Simulation summary

LDA predicts that ordered In0.75Al0.25N in Cm, monoclinic has a calculated band gap Eg of 0.74 eV. r²SCAN gives the (100) surface plane of Co1 Cu2 in C2/m, monoclinic (film 6.1 angstroms in thickness) (remark: doubtful: the run may have ended in a false, metastable or unconverged electronic or spin state) a vacuum work function of 4.92 eV. PBE predicts that a (001) film of ZrC (about 12 Å thick, with Ti for the outermost Zr) has a calculated band gap Eg of 0.00 eV. vdW-DF gives Sr at the Ca position in calcium hexaboride in Pm-3m, cubic (substituted fraction x = 1/4) a calculated ε(lowest unoccupied) − ε(highest occupied) of 0.000 eV. PET-OMat-S (machine-learned potential) gives Ge1 Si1 Ta1 in C2, monoclinic a formation energy of -0.33 eV/atom. PBEsol gives the (100) surface of CaHfO2Te in I4mm (7.6 Å film) an electron affinity of 1.99 eV. PBEsol gives Al2 Ga3 In1 Sb6 in P31m, trigonal (remark: doubtful: the k-mesh, or the interpolation on it, may be too coarse) an elastic-constant Debye temperature TD of 229.7 K. PBEsol predicts that the (10-10) surface plane of 1T-palladium ditelluride (film 7.0 angstroms in thickness) has a γ_surf of 0.45 J/m^2. PBE0@PBE predicts that the (11-20) surface plane of ordered Ga0.5Al0.5Sb in P3m1, trigonal (film 4.4 angstroms in thickness) has a calculated band gap Eg of 2.69 eV. PBE gives the (100) surface plane of Hf1 N4 Nb3 in Imm2, orthorhombic (film 6.0 angstroms in thickness) an average DOS within approximately ±0.2 eV of the Fermi level of 0.585 states/eV per atom. PBEsol gives Al1 B1 N1 Sb1 in R3m, rhombohedral a lattice parameter along the a axis of 3.391 Å and a c-axis lattice parameter of 17.37 Å. r²SCAN gives Sb at the Ge position (site 4 of 4) in ordered Sn0.375Si0.125Ge0.5 in P3m1, trigonal (dopant: Sb, 25%) an average DOS within approximately ±0.4 eV of the Fermi level of 0.281 states/eV per atom. PBE predicts that the (010) surface plane of ordered CdS0.25Se0.75 in Cm, monoclinic (film 10.8 angstroms in thickness) has an electron affinity of 4.41 eV. r²SCAN gives As1 Ga6 P3 Sb2 in Pm, monoclinic an As–neighbour distance averaged over the 4 closest atoms of 2.491 Å and a Sb–neighbour distance averaged over the 4 closest atoms of 2.588 Å. HSE06 predicts that the (001) surface plane of Ge2 O6 Sn1 in C2/c, monoclinic (film 8.0 angstroms in thickness) has an electron affinity of 5.67 eV. SevenNet-l3i5 (machine-learned potential) gives the (11-20) surface plane of Bi1 Li2 Nb1 O6 in R-3, rhombohedral (film 5.3 angstroms in thickness) a γ_surf of 0.73 J/m^2.